{"formula": "Cs3NaMo2O8", "sg": "P-3m1", "xc": "DFT (r2SCAN)", "avg. on-site spring constant k of Cs [N/m]": 39, "avg. on-site spring constant k of Na [N/m]": 28, "avg. on-site spring constant k of Mo [N/m]": 978, "avg. on-site spring constant k of O [N/m]": 237}
{"formula": "tetragonal ZnBeSe2", "sg": "P-4m2", "xc": "DFT (r2SCAN)", "Be–Se nearest-neighbor distance [Å]": 2.27, "Zn–Se nearest-neighbor distance [Å]": 2.43}
{"formula": "trigonal Y6MnSi2S14", "sg": "P3", "xc": "r²SCAN and PBEsol+U", "elastic stiffness constant C11 [GPa]": 126, "elastic stiffness constant C12 [GPa]": 42.2, "elastic stiffness constant C13 [GPa]": 58.1, "elastic stiffness constant C33 [GPa]": 85.8, "elastic stiffness constant C44 [GPa]": 44.9, "elastic stiffness constant C14 [GPa]": 1.9}
{"formula": "orthorhombic SrCaSn2O6", "sg": "Pmn2_1", "case": "p-type conduction", "xc": "r²SCAN + spin-orbit coupling", "maximum power factor divided by relaxation time at room temperature [×10¹⁰ W/(m K² s)]": 14, "maximum power factor divided by relaxation time at 600 K [×10¹⁰ W/(m K² s)]": 20, "maximum power factor divided by relaxation time at 900 K [×10¹⁰ W/(m K² s)]": 21}
{"formula": "tetragonal ScSnTaO6", "sg": "P4_2nm", "xc": "DFT (r2SCAN)", "remark": "without LO-TO splitting", "ω_max(Γ) [cm^-1]": 823}
{"formula": "orthorhombic TiW3", "sg": "Immm", "xc": "DFT (r2SCAN)", "one-dimensional r.m.s. amplitude of vibration of titanium atoms at 298 K [Å]": 0.059, "one-dimensional r.m.s. amplitude of vibration of tungsten atoms at 298 K [Å]": 0.051}
{"formula": "hexagonal YPt2Sn", "sg": "P6_3/mmc", "xc": "PBEsol + spin-orbit coupling", "transition temperature Tc calculated with μ* set to 0.10 [K]": 0.12, "transition temperature Tc calculated with μ* set to 0.16 [K]": 0.00}
{"formula": "monoclinic AgFeF5", "sg": "C2/c", "case": "at 300 K", "xc": "r²SCAN+U", "phonon frequency below which 50% of the heat is carried for a grain size of 100 nm [cm^-1]": 81, "phonon frequency below which 90% of the heat is carried for a grain size of 100 nm [cm^-1]": 348}
{"formula": "monoclinic ScWN3", "sg": "P2_1/m", "case": "p-type conduction", "xc": "r²SCAN + spin-orbit coupling", "Seebeck coefficient S at room temperature and doping concentration 1e+18 cm⁻³ [μV K⁻¹]": 682, "Seebeck coefficient S at room temperature and doping concentration 1e+19 cm⁻³ [μV K⁻¹]": 483, "Seebeck coefficient S at room temperature and doping concentration 1e+20 cm⁻³ [μV K⁻¹]": 286, "Seebeck coefficient S at room temperature and doping concentration 1e+21 cm⁻³ [μV K⁻¹]": 98}
{"formula": "monoclinic Sr2Zr3O8", "sg": "C2/m", "case": "conduction electrons", "xc": "HSE06 + spin-orbit coupling", "Seebeck coefficient S at room temperature and doping concentration 1e+18 cm⁻³ [μV K⁻¹]": -540, "Seebeck coefficient S at room temperature and doping concentration 1e+19 cm⁻³ [μV K⁻¹]": -344, "Seebeck coefficient S at room temperature and doping concentration 1e+20 cm⁻³ [μV K⁻¹]": -161, "Seebeck coefficient S at room temperature and doping concentration 1e+21 cm⁻³ [μV K⁻¹]": -51}
{"formula": "monoclinic BaAgAuGeS4", "sg": "C2", "case": "at 300 K", "xc": "r²SCAN+rVV10", "median velocity of phonons carrying heat along the worst-conducting direction [km s⁻¹]": 0.93, "median heat-carrier lifetime in the least thermally conductive direction [ps]": 10}
{"formula": "LaPt5", "sg": "P6/mmm", "xc": "PBEsol + spin-orbit coupling", "plasma energy ħω_p along a [eV]": 3.4, "c-axis plasma frequency [eV]": 5.2}